With r²SCAN+U, we obtain for a (112̄6) slab of Cr₂NiGeO₆ [R3, No. 146] (remark: may be polar) a surface energy per unit area of 1.87 J m-2.
Calculations on KBa₂CoO₆ [Ibam, No. 72] with r²SCAN+U yield a largest local moment of 2.93 μ_B, a saturation magnetization of 0.00 T and a magnetic energy difference ΔE = E_other − EFM (lowest-energy other order) of -7.9 meV per magnetic atom.
Calculations on K₂Ge₂O₃ [I2₁3, No. 199] with r²SCAN+rVV10 yield a calculated smallest direct gap of 1.92 eV.
With PBEsol, with HSE06's band energies, we obtain for NdCs₃Sb₂O₆ [P3̄m1, No. 164] a relative contribution of acoustic phonons to the resistivity for conduction electrons, to the nearest 5 per cent of 10 %, an electron momentum relaxation time of 2 fs, an electron mobility along the highest-mobility axis (full matrix elements) of 4 cm²/Vs, an absolute value of the Seebeck coefficient S at n = 10¹⁸ cm⁻³ (n-type, same model) of 650 μV/K, an electron density-of-states effective mass (HSE06) of 4.64 m0 and an ab-plane electron mobility μe for tetragonal, trigonal or hexagonal symmetry of 4 cm²/Vs.
With r²SCAN, we obtain for antiperovskite Ca3SnO [Pm-3m] a formation energy of -1.81 eV per atom.
Calculations on LaTa7O19 [P-6c2] with r²SCAN yield a calculated Kane energy EP of the lowest direct interband transition of 0.00 eV.
Calculations on RuFe₂Te₆ [P3̄1m, No. 162] with r²SCAN yield a mean atomic volume of 22.0 A^3/atom.
Calculations on a (101) slab of Al₂CuSi₂As₅ [C2, No. 5] with r²SCAN yield a surface energy per unit area of 0.82 J m-2.
Calculations on Ti₂MgO₄ [P4₁, No. 76] with r²SCAN+U yield a largest local moment of 0.67 μ_B, a saturation magnetization of 0.00 T and a magnetic energy difference ΔE = E_other − EFM (lowest-energy other order) of -3 meV per magnetic atom.
With r²SCAN+U, we obtain for AlV3O6F2 [Pmma] a mean atomic volume of 10.0 A^3/atom.
Calculations on Al₃Cs₃OSe₄S [P2₁/c, No. 14] with r²SCAN yield an incompressibility of 21 GPa.
With r²SCAN, we obtain for Ti₂ZnN₃ [R3m, No. 160] a density of 5.51 g/cc, an energy above the convex hull of competing phases of 62 meV per atom, an atomization energy per atom of 5.50 eV per atom and a DOS at EF of 0.31 per eV per atom.
Calculations on HfTaW3C2 [I4mm] with r²SCAN yield a mean atomic volume of 13.8 A^3/atom.
Calculations on VTiSiO₆ [P4₂nm, No. 102] with r²SCAN+U yield a magnetic moment per atom of 0.00 Bohr magnetons per atom.
With r²SCAN, we obtain for HfGeO4 [I41/amd] a magnetic moment per atom of 0.00 Bohr magnetons per atom.
Calculations on Y₃LiS₄ [Pm3̄m, No. 221] with r²SCAN, for the best-conducting or the mean polarisation yield a photon energy at which the interband ε2 reaches 1 for the best-conducting or the mean polarization of 1.40 eV and a lowest plasmon energy ħω_p (highest-conductivity or averaged polarization) of 2.27 eV.